surface dissociation step O2(ad) → 2 O(ad) on ruthenium(0001) with a pre-existing chlorine coverage of 5.9 atoms per nm², simulation cell of 1.02 nm² in the surface plane | RPBE//rev-vdW-DF2 (remark: any barrier to entering the layer is left out) | energy of the transition state relative to the gas-phase reactant -0.87 eV
the reaction RhCl3* → RhCl2* + Cl* on Rh(111) precovered with 23.8 B per nm², 1.01 nm² cell | r2SCAN+rVV10//rev-vdW-DF2 (remark: the same calculation in rev-vdW-DF2 missed its lab check on clean surfaces' barriers; the layer has a lower arrangement that the search missed; the saddle has no imaginary mode on a rigid slab; the surface itself rearranges; counts from the reactant's rearranged layer; the saddle is mainly another motion than the bond's breaking; the slab's lower magnetic state isn't used) | energy of the transition state relative to the gas-phase reactant -5.72 eV
bond-breaking step HCOOH* → COOH* + hydrogen adatom on molybdenum (321) with a preadsorbed (CH3)3CN density of 3.0 nm⁻², simulation cell of 1.67 nm² in the surface plane | optB88-vdW//rev-vdW-DF2 (remark: the same calculation in rev-vdW-DF2 missed its lab check on clean surfaces' barriers; the layer has a lower arrangement that the search missed; counts from the reactant's rearranged layer; the search may have missed a lower arrangement of the layer; any barrier to entering the layer is left out) | energy of the transition state relative to the gas-phase reactant -1.20 eV
HCOOH(a) → COOH(a) + H(a) on the Ir(211) surface with a preadsorbed fluorine density of 12.8 atoms/nm², simulation cell of 1.09 nm² in the surface plane | RPBE//rev-vdW-DF2 (remark: the layer rearranges into a higher form than its reference, and a lower one may exist; any barrier to entering the layer is left out) | energy of the transition state relative to the gas-phase reactant 1.63 eV